DFT results

| Compound | Symmetry | Method | Longitudinal speed of sound in a polycrystal [km/s] | Transverse speed of sound in a polycrystal [km/s] | Elastic Debye temperature [K] |
|---|---|---|---|---|---|
| orthorhombic Ti2PtAl3 | Cmmm | PBEsol | 6.038 | 3.367 | 451.0 |
| orthorhombic SrCaMgAsP | Cmc21 | PBEsol | 5.120 | 3.071 | 346.6 |
| cubic Zn6ZrO8 | Fm-3m | MACE-MPA-0 (machine-learned potential) | 5.679 | 2.705 | 404.1 |
| orthorhombic La3Y3Zn3Al2Ga | Imm2 | PBEsol | 4.269 | 2.422 | 277.5 |